Calculated properties

r2SCAN predicts that Zr3Ni4Sb2As2 in I-42m has an elastic shear modulus of 67.3 GPa, an elastic modulus of 170 GPa, a negative ratio of transverse to axial strain of 0.27, a ρ of 7.25 g/cm3, a bulk modulus of 122 GPa and an elastic anisotropy index Aᵁ of 0.02. r2SCAN gives TiW in Pmma an elastic shear modulus of 59.4 GPa, an elastic modulus of 161 GPa, a negative ratio of transverse to axial strain of 0.35, a ρ of 11.8 g/cm3, a bulk modulus of 182 GPa and an elastic anisotropy index Aᵁ of 0.17. r2SCAN predicts that Zr3Nb2Ge3 in P63/mcm has an elastic shear modulus of 73.0 GPa, an elastic modulus of 188 GPa, a negative ratio of transverse to axial strain of 0.29, a ρ of 7.56 g/cm3, a bulk modulus of 148 GPa and an elastic anisotropy index Aᵁ of 0.62. r2SCAN gives Ca2RhPdSn4 in Amm2 an elastic shear modulus of 32.4 GPa, an elastic modulus of 84.1 GPa, a negative ratio of transverse to axial strain of 0.30, a ρ of 6.99 g/cm3, a bulk modulus of 67.2 GPa and an elastic anisotropy index Aᵁ of 0.99. r2SCAN predicts that Ti3VAl2 in P-3m1 has an elastic shear modulus of 73.3 GPa, an elastic modulus of 181 GPa, a negative ratio of transverse to axial strain of 0.24, a ρ of 4.30 g/cm3, a bulk modulus of 115 GPa and an elastic anisotropy index Aᵁ of 0.37. r2SCAN predicts that FeAgAl2 in P4/mmm has an elastic shear modulus of 63.5 GPa, an elastic modulus of 162 GPa, a negative ratio of transverse to axial strain of 0.27, a ρ of 6.46 g/cm3, a bulk modulus of 119 GPa and an elastic anisotropy index Aᵁ of 1.7. r2SCAN predicts that Mg3Pd4Al7 in C2/m has an elastic shear modulus of 24.6 GPa, an elastic modulus of 68.2 GPa, a negative ratio of transverse to axial strain of 0.39, a ρ of 4.81 g/cm3, a bulk modulus of 99.9 GPa and an elastic anisotropy index Aᵁ of 2.0. r2SCAN gives Sc4ZrRu in P4/mmm an elastic shear modulus of 37.3 GPa, an elastic modulus of 95.9 GPa, a negative ratio of transverse to axial strain of 0.29, a ρ of 4.66 g/cm3, a bulk modulus of 73.1 GPa and an elastic anisotropy index Aᵁ of 0.89.